DFT results

A magnesium–silicon defect pair ($\mathrm{Mg_{In}}$–$\mathrm{Si_{In}}$) in cubic In$_{2}$O$_{3}$ (charge +1, spin 1/2, on the In site with 6 O at a mean 2.18 Å and the In site with 6 O at a mean 2.19 Å, about C1 symmetry, nucleus: In with 6 O at 2.13 to 2.34 Å, 2.13 Å from the atom with the most spin) was studied in DD-PBE0 on HSE06 geometries (remark: a lower, rearranged state exists), where its indium-115 quadrupole coupling constant eQV_zz/h equals 74.1 MHz and its net spin within the atom's Voronoi cell equals -0.009 electrons.